Computed values

Si_Ni substitution at the Σ3 (111)[1$\bar{1}$0] STGB in CsCl-type NiAl, 3.52 at/nm² of solute; r2SCAN + Landauer transport (remark: this method missed its lab check on pure metals' clean boundaries; may not be converged); segregation-induced change in GB specific resistance: 0.38 fΩ m²; RA: 1.08 fΩ m²; mean reflection coefficient for electrons: 53.9 %; conductance per area from the Landauer formula: 0.4991 ×10¹⁵ S/m²